First-principles data

Ni₂Pd₃Cu₄ in #12; r2SCAN; states at the Fermi level: 0.59 per eV per atom
Rh₁₂IrPt₃ in #123; r2SCAN; states at the Fermi level: 1.35 per eV per atom
Zr₃Ta in #63; r2SCAN; states at the Fermi level: 0.83 per eV per atom
Ba4Bi3O11 in Amm2; r2SCAN; states at the Fermi level: 0.15 per eV per atom
La3NiAu in C2/m; r2SCAN; states at the Fermi level: 0.75 per eV per atom
orthorhombic copper monoselenide; r2SCAN+rVV10; states at the Fermi level: 0.42 per eV per atom
SrPdAuGa₂ in #129; r2SCAN; states at the Fermi level: 0.39 per eV per atom
HfZrFeRh in #216; r2SCAN; states at the Fermi level: 0.44 per eV per atom
Sr₂Rh₅Cu₁₂ in #166; r2SCAN; states at the Fermi level: 0.48 per eV per atom
Zr₃Au₂Ga₄ in #12; r2SCAN; states at the Fermi level: 0.44 per eV per atom
V₂FeB₂ in #127; r2SCAN; states at the Fermi level: 0.40 per eV per atom
Co₄NiPt in #47; r2SCAN; states at the Fermi level: 0.94 per eV per atom
Hf₂NiGa₃ in #8; r2SCAN; states at the Fermi level: 0.40 per eV per atom
AlTa₄Se₈ in #216; r2SCAN; states at the Fermi level: 0.55 per eV per atom
TiNb6Mn2 in C2/m; r2SCAN; states at the Fermi level: 0.99 per eV per atom
VPd₉Bi₂ in #123; r2SCAN; states at the Fermi level: 0.67 per eV per atom
SrGa₂Al₂ in #139; r2SCAN; states at the Fermi level: 0.22 per eV per atom
Cu2AuZn2 in C2/m; r2SCAN; states at the Fermi level: 0.23 per eV per atom
Y₄NiGa₃ in #25; r2SCAN; states at the Fermi level: 0.68 per eV per atom
Zr₄AuGaN₂ in #187; r2SCAN; states at the Fermi level: 0.40 per eV per atom
BaAgIn₂Ge in #44; r2SCAN; states at the Fermi level: 0.26 per eV per atom
Mg₃Ni₂Ir₃B in #189; r2SCAN; states at the Fermi level: 0.57 per eV per atom
Na₂ThPa₂Te₆ in #12; r2SCAN+rVV10; states at the Fermi level: 0.60 per eV per atom
La₅Ni₂As in #140; r2SCAN; states at the Fermi level: 0.99 per eV per atom
BaRhPt₂Ga₄ in #166; r2SCAN; states at the Fermi level: 0.55 per eV per atom
Chevrel phase InMo6Se8 in R-3; r2SCAN; states at the Fermi level: 0.63 per eV per atom
YVSn in #129; r2SCAN; states at the Fermi level: 0.93 per eV per atom
MgFeRh₄Ga₂ in #123; r2SCAN; states at the Fermi level: 0.15 per eV per atom
LaZn₉Ga₃ in #12; r2SCAN; states at the Fermi level: 0.24 per eV per atom
MgNi₃In₂ in #191; r2SCAN; states at the Fermi level: 0.44 per eV per atom
Zr₃GeAs₂ in #71; r2SCAN; states at the Fermi level: 0.46 per eV per atom
AlTi₄N₂S in #187; r2SCAN; states at the Fermi level: 0.54 per eV per atom